Computed values

PET-OMAD-S (machine-learned potential) run on CuGeSiP3 (Cm) finished: bulk modulus K = 94 GPa
HSE run on AlN (Fm-3m) finished: calculated energy gap = 6.07 eV; vs measured: AlN (adamantine, P63mc): band gap = 6.2 eV (300 K)